Simulation summary

## free-standing single layer of 1T-HfSe2 with one adsorbed platinum atom
DFT-HSE06 results
remark: not checked against measurements
binding energy of the free neutral atom to the sheet (positive if bound): 3.97 eV

## single Ni adatom on a suspended As monolayer with the buckled hexagonal structure
rev-vdW-DF2 results
remark: not checked against measurements
binding energy of the free neutral atom to the sheet (positive if bound): 3.66 eV

## Zr adatom on free-standing monolayer h-BN
rev-vdW-DF2 results
remark: not checked against measurements
binding energy of the free neutral atom to the sheet (positive if bound): 1.12 eV